First-principles data

Q: What does r2SCAN+rVV10 give for CmHAt2 [P63/mmc]?
A: The magnitude of the Cm spin magnetic moment with spin-orbit coupling is 6.26 μ_B.

Q: What does r2SCAN give for NpAcSr₂N₄ [P2/m]?
A: The Np-site μ_spin magnitude (incl. SOC) is 1.78 μ_B.

Task: estimate the r2SCAN+rVV10 result for UCe₂Na₂Se₆ [C2/m].
Answer: Ce-site μ_spin magnitude (incl. SOC) 1.00 μ_B, U-site μ_spin magnitude (incl. SOC) 1.86 μ_B and total spin magnetization with SOC 1.90 μB per formula unit

Task: estimate the r2SCAN+U result for WCuYb₂O₆ [C2/m].
Answer: Yb-site μ_spin magnitude (incl. SOC) 0.37 μ_B and total spin magnetization with SOC 0.75 μB per formula unit

Task: estimate the r2SCAN result for Co₂Y₅Te [I4/mcm].
Answer: Co-site μ_spin magnitude (incl. SOC) 1.27 μ_B

Task: estimate the r2SCAN result for Co4Pt [I4/m].
Answer: Co-site μ_spin magnitude (incl. SOC) 2.03 μ_B, Pt-site μ_spin magnitude (incl. SOC) 0.39 μ_B and total spin magnetization with SOC 8.00 μB per formula unit

Q: What does r2SCAN+U give for YUCl6 [R-3]?
A: The U-site μ_spin magnitude (incl. SOC) is 2.62 μ_B and the total spin magnetization with SOC is 2.90 μB per formula unit.

Q: What does r2SCAN+rVV10 give for PdMnTe₃ [Pm]?
A: The Mn-site μ_spin magnitude (incl. SOC) is 3.87 μ_B and the total spin magnetization with SOC is 3.40 μB per formula unit.

Q: What does r2SCAN+U give for Na2FeSnF6 [P1]?
A: The Fe-site μ_spin magnitude (incl. SOC) is 3.46 μ_B and the total spin magnetization with SOC is 4.00 μB per formula unit.

Q: What does r2SCAN+rVV10 give for OsTl₂Br₆ [I4/mmm]?
A: The Os-site μ_spin magnitude (incl. SOC) is 1.04 μ_B.

Task: estimate the r2SCAN result for IrCa₂K₂O₆ [C2/m].
Answer: Ir-site μ_spin magnitude (incl. SOC) 1.14 μ_B and O-site μ_spin magnitude (incl. SOC) 0.17 μ_B

Q: What does r2SCAN+U give for MnUO4 [Cmmm]?
A: The Mn-site μ_spin magnitude (incl. SOC) is 4.13 μ_B, the U-site μ_spin magnitude (incl. SOC) is 0.17 μ_B and the total spin magnetization with SOC is 4.99 μB per formula unit.

Task: estimate the r2SCAN result for Li2NpO4 [Imma].
Answer: Np-site μ_spin magnitude (incl. SOC) 0.84 μ_B

Q: What does r2SCAN+rVV10 give for CsBa2US5 [Immm]?
A: The U-site μ_spin magnitude (incl. SOC) is 1.07 μ_B.

Task: estimate the r2SCAN result for Zn₃TaZr₄ [P4/mmm].
Answer: Ta-site μ_spin magnitude (incl. SOC) 0.34 μ_B

Task: estimate the r2SCAN+U result for PuNaCl₅ [C2/c].
Answer: Pu-site μ_spin magnitude (incl. SOC) 3.70 μ_B and total spin magnetization with SOC 3.85 μB per formula unit